Simulation summary

InGaZnO₄ (amorphous, low density, 5.53 g/cm³), O atom (bonded to 3 In and 1 Ga; to 3 In without the defect; 3.04 Å from the defect) at an O vacancy holding one H (charge +1; as H on metal; the missing O was bonded to 3 Ga and 1 Zn; nearest metals Ga at 2.1 Å, Zn at 2.2 Å, Ga at 2.4 Å, Ga at 2.5 Å and Ga at 3.1 Å) by HSE06 on r2SCAN geometries (remark: such values missed their lab check; a learned potential made the glass; the structure isn't a minimum in HSE06) -> electric quadrupole coupling constant C_Q of the O-17 nucleus 2.32 MHz